Computed values

| Crystal | Space group | Method | Imaginary part of the interband dielectric function at 0.5 eV | Imaginary part of the interband dielectric function at 0.75 eV | Imaginary part of the interband dielectric function at 1 eV | Imaginary part of the interband dielectric function at 1.25 eV | Imaginary part of the interband dielectric function at 1.5 eV | Imaginary part of the interband dielectric function at 2 eV |
|---|---|---|---|---|---|---|---|---|
| Cu5Pd5B2 | F-43m | r2SCAN | 107 | 39 | 43 | 38 | 36 | 20 |